Mo2Zr2C3 (R-3m) by PBEsol (remark: without LO-TO splitting) -> highest optical phonon frequency at Γ 651 1/cm
Sn2AsS (R-3m) by PBEsol (remark: doubtful) -> mean Fermi velocity ⟨v_F⟩ 6.749 10⁵ m/s